orthorhombic BaSi$_{2}$, +0.8% (010) biaxial strain
functional: DFT-PBEsol
remark: doubtful
ε$_{s}$: 20.3

Ga$_{2}$Te$_{5}$ in I4/m, shear strain of +2.4% between the [001] and [110] directions
functional: DFT-PBEsol
remark: doubtful
ε$_{s}$: 25.4

K$_{2}$SeS in P6$_{3}$mc, +4.5% (0001) biaxial strain
functional: DFT-PBEsol
remark: doubtful
ε$_{s}$: 8.9

KLi2SbSe4 in I-42m
functional: DFT (r2SCAN)
ε$_{s}$: 8.0